Computed values

Substitutional phosphorus on the titanium site (P_Ti) in cubic STO (#221) (chemical potentials referenced to the elemental phases) was studied in HSE06 (remark: a hybrid suits this metal reservoir poorly; not checked against measurements), where its defect formation energy with EF halfway between the VBM and CBM equals 3.60 eV, its favoured charge state with the Fermi energy at the middle of the band gap equals 1 e and its formation energy at the VBM for charge state +1 equals 1.93 eV.
Cr on Ga's site in wurtzite GaN (P63mc) (with the pure elements as reservoirs) was studied in HSE06 (remark: a hybrid suits this metal reservoir poorly; not checked against measurements), where its defect formation energy with EF halfway between the VBM and CBM equals 0.78 eV, its favoured charge state with the Fermi energy at the middle of the band gap equals 1 e, its formation energy at the VBM for charge state +1 equals -0.83 eV, its formation energy at the VBM for charge state 0 equals 1.19 eV and its formation energy at the VBM for charge state -1 equals 4.18 eV.
Within r²SCAN with HSE06 band edges, substitutional chlorine on the selenium site (Cl_Se) in cubic zinc(II) selenide (chemical potentials referenced to the elemental phases) (remark: not checked against measurements) is found to have a defect formation energy with EF halfway between the VBM and CBM of -0.12 eV and a favoured charge state with the Fermi energy at the middle of the band gap of 1 e.
Within HSE06, substitutional nickel on the aluminum site (Ni_Al) in ordered Sc0.125Al0.875N (#8) (ordered compound, not a random alloy, Wyckoff site 2a, 4 × N at d_avg = 1.91 Å, Δμi = 0 for every element i (relative to the pure element)) (remark: a hybrid suits this metal reservoir poorly; not checked against measurements) is found to have a defect formation energy with EF halfway between the VBM and CBM of 3.83 eV, a favoured charge state with the Fermi energy at the middle of the band gap of -1 e, a formation energy at the VBM for charge state +3 of 3.86 eV, a formation energy at the VBM for charge state +1 of 4.15 eV, a formation energy at the VBM for charge state 0 of 4.47 eV and a formation energy at the VBM for charge state -1 of 6.52 eV.
Within r²SCAN with HSE06 band edges, substitutional barium on the yttrium site (Ba_Y) in cubic yttria (substitutional 8a site bonded to 6 O, mean bond length at the site 2.28 Å, atoms exchanged with the pure elemental phases) (remark: not converged with the cell's size; not checked against measurements) is found to have a defect formation energy with EF halfway between the VBM and CBM of 4.09 eV and a favoured charge state with the Fermi energy at the middle of the band gap of -1 e.
Interstitial Ni in ZrO2 (Pca21) (with the pure elements as reservoirs) was studied in rev-vdW-DF2 with HSE06 band edges (remark: a lower state may be missing; not checked against measurements), where its defect formation energy with EF halfway between the VBM and CBM equals 2.81 eV and its favoured charge state with the Fermi energy at the middle of the band gap equals 1 e.
P on As's site in zinc-blende AlAs (F-43m) (with the pure elements as reservoirs) was studied in HSE06 (remark: not checked against measurements), where its defect formation energy with EF halfway between the VBM and CBM equals -0.20 eV, its favoured charge state with the Fermi energy at the middle of the band gap equals 0.00 e and its formation energy at the VBM for charge state 0 equals -0.20 eV.
A magnesium interstitial defect (Mg_i) in 2H-aluminum nitride (chemical potentials referenced to the elemental phases) was studied in HSE06 (remark: a lower state may be missing; not checked against measurements), where its defect formation energy with EF halfway between the VBM and CBM equals 4.63 eV, its favoured charge state with the Fermi energy at the middle of the band gap equals 2 e and its formation energy at the VBM for charge state +2 equals -0.96 eV.